{"compound": "aqueous [Fe(C2H3O2)(OH)(H2O)4]⁺", "system": "octahedral, sextet, ligand bound by 1 carboxyl O; ligand, in any protonation state: acetate", "method": "B3LYP-D4/C-PCM with 12 explicit outer waters", "mean length of the Fe–O bonds to the ligand's carboxyl donors [angstrom]": 2.123, "average Fe–OH bond length [angstrom]": 1.894, "mean Fe–O(H2O) bond length [angstrom]": 2.077, "total number of HBs donated to the outer solvating waters": 8, "number of hydrogen bonds accepted from outer-sphere water molecules": 4}